Simulation summary

NiAgCu2Al6 [P3m1] by PET-OMat-S (machine-learned potential) → second-order elastic constant C44 47.73 GPa, VRH Poisson's ratio 0.288, longitudinal wave speed c_L in a polycrystal 5.932 km/s, polycrystalline transverse sound velocity 3.235 km/s, Θ_D (elastic) 432.9 K
bcc iron(110) slab [Im-3m], d_slab = 7.9 Å by GGA-PBEsol → mean nearest-neighbour distance 2.397 Å, extent of the slab's atomic coordinates along the surface normal 5.884 Å, shortest interatomic contact 2.397 Å
Hf2ZrSeTe5 [P3m1], Bi-for-Hf substitution (BiHf) (next to 6 Te), 1 out of 8 by r²SCAN+rVV10 (remark: doubtful: it includes the strain energy of another functional's geometry) → substitutional energy 3.2 eV
CoCu6Al [P4/mmm] by GGA-PBEsol → average DOS within approximately ±0.4 eV of the Fermi level 0.515 states/eV per atom, largest atomic spin magnetic moment 1.196 Bohr magnetons
TaNb3N4 [Amm2], Bi-for-Nb substitution (BiNb) (site 2 of 3), 1 out of 9 by r²SCAN50 (remark: doubtful: the k-mesh, or the interpolation on it, may be too coarse) → calculated widest gap in the density of states around E_F 1.396 eV, calculated gap between the highest occupied and lowest unoccupied levels 1.396 eV
LaSbO4 (lanthanum orthoantimonate) [I4_1/a], (001) surface, d_slab = 5.8 Å by optB88-vdW → ionization potential 6.9 eV
VPd3Cu2, thin (101)-oriented layer, ~13 Å slab cut parallel to the {301} planes of the tetragonal parent structure by r²SCAN → workfunction 4.5 eV
GeS2 (germanium(IV) sulfide) [P4_2/nmc], Sc-for-Ge substitution (ScGe), 1 out of 8 by HISS → calculated widest gap in the density of states around E_F 2.009 eV, calculated gap between the highest occupied and lowest unoccupied levels 0.000 eV, largest atomic spin magnetic moment 0.216 Bohr magnetons; vs experiment: undoped GeS2 (phase not stated): band gap = 3.4 eV
Zr6RuBi2 [P31m], Na substituting for Zr (14-fold site), 1 in 18 by r²SCAN+SOC → average DOS within approximately ±0.4 eV of the Fermi level 0.772 states/eV per atom
NbMoCr4 [F-43m] by GGA-PBEsol → average DOS within approximately ±0.4 eV of the Fermi level 1.286 states/eV per atom
ZrTiNb2N4 [P3m1] by r²SCAN → average DOS within approximately ±0.4 eV of the Fermi level 0.311 states/eV per atom
Ag2ClBr [Fmm2], (100) surface, 11.2 Å film by AM05 → electron affinity (EA) 4.1 eV
C40 tantalum disilicide(11-20) slab [P6_422], d_slab = 7.9 Å by r²SCAN → workfunction 4.3 eV; vs experiment: TaSi2 (P6222): work function = 4.71 eV (298 K)
Zr2WVC4 [R3m], (11-20) surface, 7.9 Å film by HSE12s → average DOS within approximately ±0.2 eV of the Fermi level 0.283 states/eV per atom
Rb4I7Cl [Amm2] by MACE-MPA-0 (machine-learned potential) → cell volume per atom 56 Å^3/atom
Ti2Ni12AlGa [I4/mmm] by r²SCAN → heat of formation -0.4 eV/atom
Pd7Al [Fm-3m], neutral Pd on the Al site (PdAl), Al-rich case, periodic cell with 32 atoms by mBEEF (remark: doubtful: it includes the strain energy of another functional's geometry) → formation energy E_f 3.2 eV
RuCu4Al5 [Cm], neutral Cu on the Al site (CuAl) (next to 3 Al, 7 Cu and 1 Ru), 30-atom supercell by HSE → average DOS within approximately ±0.4 eV of the Fermi level 0.287 states/eV per atom
beta-Mn-type Pd3Ag2S(001) slab, d_slab = 3.6 Å by r²SCAN → workfunction 4.5 eV
MgSc2MoO6 [R3], neutral O self-interstitial (O(i)), 40-atom supercell by r²SCAN → maximum atomic displacement in the host lattice 0.399 Å
InAl4N5 [I-4], Ge-for-N substitution (GeN) (next to 3 Al and 1 In), 1 out of 20 by PBE0-1/3 → calculated gap between the highest occupied and lowest unoccupied levels 2.290 eV, cell spin magnetic moment 1 Bohr magnetons, largest atomic spin magnetic moment 0.240 Bohr magnetons
PbSnSSe(11-20) slab [R3m], d_slab = 10.5 Å by LDA (remark: doubtful: the cells may differ in a second way, such as a distortion that only some of them made, so their differences needn't come from the stated change) → ionization potential 4.6 eV
AgMnZrS4 [Imma] by BEEF-vdW (remark: not the ground state) → magnetization M 0.6 μ_B/atom
PtNi2Ga(100) slab [I-4m2], d_slab = 5.6 Å by HSE → calculated band gap E_g 0.0 eV
SrGaAlSe4(100) slab [P4/nbm], d_slab = 3.8 Å by TASK → electron affinity (EA) 2.5 eV
Zr3TiMo2N6(110) slab [C2/m], d_slab = 8.9 Å by HSE → calculated band gap E_g 0.0 eV
V4AuC2S [P-6m2], (11-20) surface, 7.5 Å film by GGA-PBEsol → workfunction 4.4 eV
Co2PtNi3Al6, (100) film, about 12 Å thick ({102} on the underlying tetragonal axes), with Ru for the outermost Co by HSE12 → magnetization M 0.2 μ_B/atom
LiVF4 [Cmmm], neutral F self-interstitial (F(i)), 24-atom supercell by GGA-PBEsol → maximum atomic displacement in the host lattice 0.512 Å
IrNi5(010) slab [Cm], d_slab = 6.4 Å by HSE (remark: doubtful: it includes the strain energy of another functional's geometry) → surface energy γ 1.8 J/m2
pyrite-type stannic oxide, Pb-for-Sn substitution (PbSn), 1 out of 8 by r²SCAN → calculated widest gap in the density of states around E_F 1.100 eV, calculated gap between the highest occupied and lowest unoccupied levels 1.100 eV; vs experiment: undoped SnO2 (phase not stated): band gap = 3.6 eV (macroscopic bulk)
Sn2Pt2S3Se5 [P3m1], neutral Sn self-interstitial (Sn(i)), 48-atom supercell by HSE → calculated gap between the highest occupied and lowest unoccupied levels 0.000 eV